the reaction CH3CH(CH3)OH* → CH3C(CH3)OH* + H* on Rh(111) precovered with 1.9 acac per nm², 1.57 nm² cell, acac: acetylacetonate by harmonic transition-state theory on rev-vdW-DF2 (remark: this method missed its lab check on clean surfaces' barriers; the barrier may be too high, as the path starts above the reactants' lowest state; may be too fast, as any rise to the separated fragments isn't counted) -> log10(k1/s⁻¹), forward step, T = 200 °C 2.2, log10(k1/s⁻¹), forward step, T = 300 °C 4.1, log10(k1/s⁻¹), forward step, T = 400 °C 5.4
monoclinic HfO2, Ti–Zr complex (Ti_{Hf}–Zr_{Hf}), charge +1, spin 1/2, about C1 symmetry, nucleus: Ti with 7 O at 1.88 to 2.24 Å, part of the defect, 2.06 Å from the atom with the most spin by HSE06 hybrid DFT (remark: transition-metal guests' couplings missed their lab check; the orbital term is left out, and may be large) -> axial component of the ⁴⁷Ti hyperfine tensor, (A∥ − a_iso)/2 -0.29 MHz
amorphous oxide with a metal composition of In:Ga:Zn = 2:3:1, O atom (bonded to 2 Ga and 2 Zn; 3.40 Å from the defect) at an O vacancy (charge +2; the missing O was bonded to 2 In and 2 Zn; nearest metals In at 1.8 Å, Zn at 2.0 Å, Zn at 2.3 Å, In at 3.0 Å and Ga at 3.3 Å) by r2SCAN meta-GGA (remark: such values missed their lab check; a learned potential made the glass) -> ¹⁷O quadrupolar coupling constant C_Q 2.95 MHz, asymmetry parameter of the nuclear quadrupole interaction 0.29
a shorted capacitor of wurtzite Al0.67Sc0.33N (0001) between Pt(111) electrodes, 8 cation planes thick, ordered alloy with zigzag chains of the rarer cation, fcc Pt strained to fit the film, abrupt single-domain model, with Al in place of the metal of the electrode's first plane at its top interface, polarized away from the top interface, at the interface that the polarization points away from by r2SCAN+rVV10 (remark: not checked against measurements; an electrode reconstructed) -> areal number density of film N to electrode Al contacts 7.2 per nm², shortest contact distance between film N and electrode Al atoms 1.85 Å, interatomic distance averaged over N(film)···Al(electrode) contacts 1.87 Å, areal number density of film Sc to electrode Pt contacts 3.6 per nm², shortest contact distance between film Sc and electrode Pt atoms 2.88 Å, interatomic distance averaged over Sc(film)···Pt(electrode) contacts 2.88 Å
ordered Hf0.5Zr0.5O2 (space group Pc), Ta–vacancy complex (Ta_{Hf}–V_{O}), atomically ordered alloy, global-minimum geometry for each charge state q by DD-r2SCAN (remark: not checked against measurements) -> defect relaxation volume for q = 0 -3.5 Å^3
amorphous InGaZnO4 (a-InGaZnO4), O atom (bonded to 3 In and 1 Zn; to 4 In without the defect; 3.22 Å from the defect) at an O vacancy (charge +2; the missing O was bonded to 1 In and 2 Zn; nearest metals Zn at 2.0 Å, In at 2.2 Å, Zn at 2.4 Å, Ga at 2.7 Å and Ga at 2.7 Å) by HSE06 on r2SCAN geometries (remark: such values missed their lab check; a learned potential made the glass) -> ¹⁷O quadrupolar coupling constant C_Q 3.68 MHz
clean TiN(100) surface, surface Ti atom (bonded to 5 N, and to C of the adsorbate; 0.1 Å above the adsorbate-free surface's top heavy atom) beside the adsorbed product of the step GaEt3 → GaEt2* + Et*, coverage 0.86 × 10¹⁴ cm⁻² by RPBE ΔSCF on r2SCAN+rVV10 geometries (remark: its lab check passed, but had no case like this; the product may have lower forms) -> Ti 2p3/2 chemical shift referenced to the substrate's own Ti 2p3/2 line 0.26 eV
hydroxylated hexagonal La2O3(0001), with 10.0 OH per nm², reaction O-H* + O-Zr(NEtMe)3* → (O)2Zr(NEtMe)2* + HNEtMe (later ligand exchange; following O-H* + Zr(NEtMe)4 → O-Zr(NEtMe)3* + HNEtMe; the grafted Zr is bonded to one O and one OH of the surface), 1.20 nm² cell by ωB97M-V//r2SCAN+rVV10 (remark: not checked against measurements) -> reaction energy ΔEr to the isolated products 0.36 eV, reaction energy to separated products at the most favorable site found 0.28 eV, ΔE_rxn (adsorbed products, before desorption) -0.59 eV, desorption energy of the volatile product 0.95 eV
Si(100)-(2×1):H (one H per dimer atom), reaction Si-H* + PCl3 → Si-PCl2* + HCl (ligand exchange on a hydrogen-ended surface), simulation box cross-sectional area: 1.18 nm2 by r2SCAN+rVV10 (remark: its k-points omit Γ, so the gap may be too wide) -> slab ε_LUMO referenced to the vacuum level (after the step, any evolved gas removed) -3.85 eV
β-Si3N4(0001) with 6.0 NH2/nm² and 6.0 NH/nm², band of the antisymmetric N-H stretch of weakly hydrogen-bonded NH2 bonded to Hf and Si (one mode per cell) at the reacting site after the step N-H* + HfBr4 → N-HfBr3* + HBr, computational cell 1.5 nm² in area by rev-vdW-DF2 (remark: such values missed their lab check in r2SCAN+rVV10; the product may have lower forms) -> harmonic frequency ω 3413 cm-1
alpha-Al2O3 (space group R-3c), N on O's site next to a vacancy of O, charge +3, C2 symmetry, atom: the defect's N, with 1 O and 2 Al as neighbours by r2SCAN meta-GGA -> on-site IFC along the stiffest principal axis (rest of the lattice fixed) 46.0 eV/Å², intermediate principal value of the onsite force-constant tensor Φii (all other atoms clamped) 14.9 eV/Å², on-site force constant along the softest direction (all other atoms fixed) 3.87 eV/Å²
intermediate of the gas-phase silylation Ir(acac)(CO)2 + Si2Cl6 → Ir(SiCl3)(CO)2 + SiCl3OC(CH3)(CHC(CH3)(O)), singlet, whose only reacting bonds are the old Ir-O and the new Ir-Si, off the path; acac: acetylacetonate by ωB97X-D3(BJ) -> entropy change from the isolated reactants at 298 K and 1 bar -188.1 J/(mol K), r_Ir–Si (extra reactant–reactant bond) 2.33 Å, Mayer bond order for the additional inter-reactant Ir-Si bond 0.90, sum of Hirshfeld charges on the atoms of the first reactant 0.27 e
reaction Ru(CH2CHCH2)2(cod)* → Ru(CH2CHCH2)(cod)* + CH2CHCH2* on Ru(0001) precovered with 10.1 H per nm², 1.59 nm² cell, cod: 1,5-cyclooctadiene by r2SCAN+rVV10//rev-vdW-DF2 (remark: the same calculation in rev-vdW-DF2 missed its lab check on clean surfaces' barriers; the search may have missed a lower arrangement of the layer) -> activation energy from the adsorbed reactant 0.70 eV
non-crystalline Ga-Zn oxide of metal composition Ga:Zn = 1:1, Zn atom (bonded to 4 O; to 5 O without the defect; 3.01 Å from the defect) at an O vacancy holding two H (charge 0; as two H on metals; the missing O was bonded to 2 Ga and 1 Zn; nearest metals Ga at 1.8 Å, Zn at 2.0 Å, Zn at 3.0 Å, Zn at 3.1 Å and Ga at 3.2 Å) by HSE06 on r2SCAN geometries (remark: such values missed their lab check; a learned potential made the glass; includes a lasting rearrangement of the glass) -> C_Q(⁶⁷Zn) 36.3 MHz
iPrOH adsorbed on fluorinated bixbyite In2O3(111), with 3.4 bridging F per nm², molecularly adsorbed at 0.56 per nm² by ωB97M-V//r2SCAN+rVV10 (remark: not checked against measurements) -> ΔE_ads (negative means binding) -1.46 eV
aqueous cleavage of the Si-Si bond of Si(OH)3-SiH2CH3 (a cluster model of carbon-doped silicon) by F⁻, 1 M etchant, 3 more waters treated explicitly, associative channel by r2SCAN-D4/SMD//B3LYP-D4 (remark: this method missed its lab check) -> G(reactant complex) − G(separated reactants) at 25 °C 7.8 kJ mol⁻¹, G(TS1) − G(separated reactants) for Si–F formation at 25 °C 39.6 kJ mol⁻¹, ΔG for forming the first intermediate, an adduct, from the separate reactants at 25 °C 31.4 kJ mol⁻¹, free energy of the second transition state (Si–Si bond breaking) with respect to the isolated reactants at 25 °C 72.6 kJ mol⁻¹, ΔG of the second intermediate vs. separated reactants (bond broken, new group bound to the center, 25 °C) 38.1 kJ mol⁻¹, relative Gibbs energy of the post-reaction complex (25 °C, separated reactants as zero) -90.3 kJ mol⁻¹